We ran ωB97M-V//ωB97X-D3(BJ) on an intermediate in the gas-phase exchange of ligands between WF6 and AlH3 to give WHF5 and AlH2F (singlet state, after bond formation but before bond cleavage) (remark: not checked against measurements) and found that its relative enthalpy ΔH at 298 K (isolated reactants taken as zero) is -73.9 kJ mol⁻¹.
We ran ωB97M-V//ωB97X-D3(BJ) on the gas-phase dissociation SiMeI⁺ → SiI + CH3⁺ (remark: not checked against measurements) and found that its D(0 K) is 4.54 eV.
When the gas-phase dissociation AlH2Me → AlHMe + H is calculated with r2SCAN-D4//ωB97X-D3(BJ) (remark: not checked against measurements), the BDE(0 K) is 3.43 eV.
We ran HSE06 on r2SCAN+rVV10 geometries on a slab model of the orthorhombic Pca21 ZrO2 (101) surface (free-standing, 6 cation layers) (bulk polarization along c, pristine surfaces) (remark: not checked against measurements; it may have no barrier to the lower form; only metastable) and found that its vacuum level of the positively polarized surface relative to the negatively polarized surface is -1.59 eV.